Calculated properties

- Cd1 Te3 Zn2(11-20) slab [#156], 4.5 Å film: DFT (PBEsol) theoretical band gap 2.3 eV
- Ge3 Sn1(11-20) slab [#160], 6.3 Å film, hydrogen-capped: PBE+D3(BJ) theoretical band gap 1.1 eV
- sodium nitrite(110) slab [#44], 9.1 Å film: HSE06@PBE theoretical band gap 4.5 eV; vs lab value: bulk NaNO2 (Imm2): optical gap 3.14 eV (293 K)
- Al1 N4 Sc1 Y2 [#8]: hybrid DFT (HSE06) theoretical band gap 2.9 eV
- titanium monosulfide(11-20) slab [#187], 6.5 Å film: r2SCAN+rVV10 (remark: doubtful: the gap is so narrow that the bands may be crossed or inverted) theoretical band gap 0.1 eV
- Cd1 Pb1 S1 Se1 [#160]: vdW-DF-cx theoretical band gap 0.6 eV
- Hg2 Te3 Zn1(010) slab [#44], 13.8 Å film: DFT (r2SCAN) theoretical band gap 0.9 eV
- iridium monosilicide(001) slab [#198], 7.1 Å film: DFT-LDA theoretical band gap 0.0 eV
- thorium diantimonide(100) slab [#129], 8.7 Å film: DFT (r2SCAN) theoretical band gap 0.0 eV
- Bi1 Nb1 Se4, two-dimensional crystal: DFT (PBE) theoretical band gap 0.0 eV
- As1 B2 Sb1(11-20) slab [#160], 3.5 Å film: PBE+D4 theoretical band gap 1.0 eV
- Mg1 O6 Pb1 Ti2 [#107]: LDA+U (remark: doubtful: it relaxed to a cell whose proportions differ from the given one's by over 8%) theoretical band gap 2.4 eV